Simulation summary

Task: estimate the DFT (r2SCAN) result for the (11-20) facet of MgAu2ZnAl intermetallic (P3m1) (slab thickness = 4.4 Å).
Answer: N(E) within ~0.2 eV of E_F 0.420 states/eV per atom